Calculated properties

crystal  case  method  remark  onset energy of the oxygen K-edge NEXAFS spectrum at the 0.25 Mb level [eV]  center of gravity of the O K-edge absorption from 528 to 548 eV [eV]  E_peak (O K-edge XAS, peak 1 of 2) [eV]  O K-edge absorption peak energy (2nd of 2 peaks) [eV]
a-InGaZnO4 at a low density of 5.53 g/cm³  O atom (neighbours Ga at 1.85 Å (which has 4 O), Ga at 1.87 Å (4 O), Zn at 1.96 Å (4 O)), no defects, quench #4, broadening = 1 eV, energy calibrated to expt. ZnO peak  r²SCAN with a full core hole  such values missed their lab check; a learned potential made the glass  532.56  538.84  535.9  541.0